Computed values

- In1 Li1 (Fd-3m): GGA-PBE density of states N(E) averaged over approximately E_F ± 0.2 eV 0.208 states/eV per atom, average band velocity magnitude at E_F 6.283 10⁵ m/s